Crystal & Case & Theory & Remark & C_Q(¹¹⁵In) [MHz] & Asymmetry parameter of the nuclear quadrupole interaction \\
\hline
low-density non-crystalline InGaZnO₄ (mass density 5.24 g/cm³) & In atom (bonded to 6 O at 2.10 to 2.38 Å), no defects, quench #5 & DFT (r2SCAN) & such values missed their lab check, which had only other elements; a learned potential made the glass; the sign means little, as η is near 1 & -188 & 0.93 \\